1. SiO2 in Fddd, Sb atom occupying a Si lattice site (Sb_Si), 1 of 12 replaced: DFT-PBEsol lattice constant a 4.796 Å, lattice constant b 9.839 Å, lattice constant c 14.46 Å, mean distance from the doped site to its 4 nearest neighbours 1.973 Å, change in volume per atom 2.643 %
2. ordered AlSe0.875S0.125 in Pm, I atom occupying a Se lattice site (I_Se) (site 5 of 7), 1 of 14 replaced: rSCAN computed widest gap near the Fermi level 0.593 eV, computed gap between filled and empty levels 0.303 eV
3. ordered PbS0.5Se0.5 in R-3m, neutral Se-on-S antisite defect (Se_S), 28-site supercell, all Δμ = 0 relative to the elemental phases: DFT-PBE (remark: doubtful) formation energy 0.0 eV
4. Ta2O5 in C2/m, neutral O vacancy (site 1 of 3), 28-atom cell: GLLB-SC (remark: doubtful) computed widest gap near the Fermi level 2.452 eV [measured: undoped Ta2O5 (phase not stated): band gap = 4.2 eV (300 K)]
5. MnP-type PdGe(010) surface in Pnma, film thickness 8.9 Å: DFT-r2SCAN (remark: doubtful: it includes the strain energy of another functional's geometry) surface energy 1.3 J/m2
6. scandium oxide Sc2O3 in C2/m, (100) face, film thickness 22.6 Å: PW91 ionization potential 6.6 eV
7. hafnium zirconium titanium oxide HfZrTi2O8 in Pmm2, neutral Zr self-interstitial (Zr_i), 24-atom host supercell: DFT-HSE06 computed widest gap near the Fermi level 2.684 eV, computed gap between filled and empty levels 0.000 eV
8. CdZnTe2 in P3m1, (11-20) surface, 9.0 Å film: DFT-PBE surface energy 0.2 J/m2
9. Ti-Ga compound Ti2Ga, (10-10)-oriented film, slab thickness of about 8 Å: DFT-PBE computed band gap 0.0 eV
10. rubidium yttrium cadmium arsenide RbYCdAs2 in Cmc2_1: PET-OMat-S (machine-learned potential) lowest optical phonon at the zone centre (negative if imaginary) 54.34 cm⁻¹
11. 2H-WTe2, freestanding sheet, 3L: HSE06@PBE ionization potential 4.7 eV
12. Hf4CN2(100) surface in I-4m2, film thickness 4.5 Å: DFT-PBEsol work function 3.1 eV